First-principles data

- delta-MoN in P6$_3$mc, neutral N self-interstitial, 32 atoms per supercell: PBE maximum displacement of a host atom from its unrelaxed position 0.356 Å
- K$_3$B$_2$Ta$_2$NbO$_{12}$ in Amm2, neutral B self-interstitial, 40 atoms per supercell: PBEsol maximum displacement of a host atom from its unrelaxed position 0.689 Å
- ordered Hf$_{0.75}$Zr$_{0.25}$O$_2$ in I-42m, neutral O vacancy (4-fold site), 24 atoms per supercell: PBEsol maximum displacement of a host atom from its unrelaxed position 0.094 Å
- rhombohedral BiFeO3 in R3c, neutral F interstitial, 30-atom cell: PBEsol maximum displacement of a host atom from its unrelaxed position 0.537 Å
- Hg3Zn3SeTe5 in P3m1, neutral H interstitial, 36-atom cell: PBEsol maximum displacement of a host atom from its unrelaxed position 1.383 Å
- Re$_2$AlB$_2$ in Cmmm, neutral C interstitial, 25 atoms per supercell: r2SCAN maximum displacement of a host atom from its unrelaxed position 0.263 Å
- Cs$_2$SnBrI$_5$ in I4mm, neutral Sn self-interstitial, 36 atoms per supercell: PBEsol maximum displacement of a host atom from its unrelaxed position 0.803 Å
- CaSb$_2$ in Cmcm, neutral O interstitial, 30 atoms per supercell: PBEsol maximum displacement of a host atom from its unrelaxed position 0.298 Å